Simulation summary

| Formula | Symmetry | Case | Functional | Remark | Surface formation energy [J m⁻²] |
|---|---|---|---|---|---|
| Ga3OBr5 | P-1 | (10-1) surface | r²SCAN+rVV10 | - | 0.17 |
| tetragonal Ta$_{13}$Nb$_{2}$ | P4$_{2}$/mnm, No. 136 | (201) slab | GGA-PBEsol | - | 2.83 |
| triclinic Cs$_{2}$TlSb$_{7}$ | P$\bar{1}$, No. 2 | (1$\bar{1}$0) slab | r²SCAN+rVV10 | - | 0.13 |
| tetragonal ErFeC | P4$_{2}$/mmc, No. 131 | (001) slab | r²SCAN | - | 2.13 |
| orthorhombic Nb$_{2}$Ni | Fmmm, No. 69 | (111) slab, nonmagnetic calculation | r²SCAN | - | 2.60 |
| Ag4Cl | Cmcm | (010) surface | r²SCAN+rVV10 | - | 0.17 |
| monoclinic BiS$_{2}$ | C2/m, No. 12 | (20$\bar{3}$) slab | r²SCAN+rVV10 | may be polar | 0.56 |
| Ba2HgTaO6 | Fm-3m | (110) surface | r²SCAN | - | 0.84 |
| Y2MgAg6 | I4/mmm | (110) surface | r²SCAN | - | 0.91 |
| tetragonal Cu$_{3}$AlS$_{4}$ | I$\bar{4}$2m, No. 121 | (112) slab | r²SCAN | - | 0.63 |
| tetragonal Ta$_{3}$Tc | P4/nmm, No. 129 | (111) slab | r²SCAN | - | 3.08 |
| orthorhombic MgMnB$_{24}$C$_{4}$ | Imm2, No. 44 | (001) slab | r²SCAN | may be polar | 2.53 |
| rhombohedral InAl$_{3}$As$_{4}$ | R3m, No. 160 | (01$\bar{1}$2) slab | r²SCAN+rVV10 | - | 1.09 |
| pyrochlore Bi$_{2}$Ti$_{2}$O$_{7}$ | - | (110) slab | r²SCAN | perhaps lowered by a distortion | 0.76 |
| chalcopyrite MgSiN$_{2}$ | - | (211) slab | r²SCAN | may be polar | 2.88 |
| trigonal NaSr$_{2}$Ta$_{3}$O$_{9}$ | P$\bar{3}$c1, No. 165 | (01$\bar{1}$3) slab | r²SCAN | - | 1.31 |
| hexagonal Ta$_{4}$WGa$_{3}$C | P6$_{3}$22, No. 182 | (11$\bar{2}$2) slab | r²SCAN | - | 2.46 |
| LiAl2NbN4 | P21 | (10-3) surface | r²SCAN | perhaps lowered by a distortion | 1.75 |
| TaNb4C5 | I4/m | (001) surface | r²SCAN | - | 1.59 |
| orthorhombic Zr$_{4}$O$_{5}$N$_{2}$ | Fmm2, No. 42 | (021) slab | r²SCAN | - | 1.19 |
| tetragonal (SF$_{3}$)(BF$_{4}$) | P$\bar{4}$, No. 81 | (102) slab | r²SCAN+rVV10 | - | 0.08 |
| In4B9Se9 | P-1 | (010) surface | r²SCAN | - | 0.10 |
| V2CrMnSi | R3m | (20-25) surface | r²SCAN | may be polar | 2.44 |
| monoclinic Cs$_{4}$RbSiBiAs$_{2}$ | P2$_{1}$/m, No. 11 | (304) slab | r²SCAN | perhaps lowered by a distortion | 0.19 |
| hexagonal CoZn$_{3}$ | P6$_{3}$/mmc, No. 194 | (0001) slab | r²SCAN | - | 1.09 |
| Nb5TcNi2B6 | Cm | (201) surface, no spin | r²SCAN | - | 3.33 |
| monoclinic Na$_{2}$SnGeI$_{3}$Br$_{3}$ | P2$_{1}$/m, No. 11 | (001) slab | r²SCAN+rVV10 | - | 0.15 |
| monoclinic (B$_{3}$P$_{4}$H$_{16}$)(BF$_{4}$) | P2$_{1}$/m, No. 11 | (100) slab, alternative termination | r²SCAN+rVV10 | - | 0.12 |
| Ti2Ta2O9 | Pmmn | (110) surface | r²SCAN | - | 0.64 |
| cubic pyrochlore Pb$_{2}$Ta$_{2}$O$_{7}$ | - | (211) slab | r²SCAN | - | 0.68 |
| K2ZnV2O7 | P42/mnm | (001) surface | r²SCAN+U | - | 0.41 |
| rhombohedral Lu$_{2}$PtB$_{3}$C$_{3}$Bi | R3, No. 146 | (10$\bar{1}$7) slab | r²SCAN | - | 1.39 |